First-principles data

* ordered Hf0.5Zr0.5O2 (#7), cobalt on the hafnium site, polar orthorhombic phase, Hf and Zr in alternate (001) planes, charge +1, spin 1, about C1 symmetry, nucleus: Zr with 7 O at 2.08 to 2.29 Å, 3.63 Å from the atom with the most spin: DD-PBE0 on HSE06 geometries (remark: not checked against measurements; a lower, rearranged state exists; the ground state is unsure) e²qQ/h (⁹¹Zr) 30.4 MHz
* monoclinic ZrO2 (P21/c), vanadium (V, which isn't a vacancy) on Zr's site, charge +2, spin 1/2, about C1 symmetry, nucleus: Zr with 7 O at 2.03 to 2.23 Å, 2.22 Å from the atom with the most spin: DD-PBE0 on HSE06 geometries (remark: not checked against measurements; a lower, rearranged state exists) e²qQ/h (⁹¹Zr) -35.3 MHz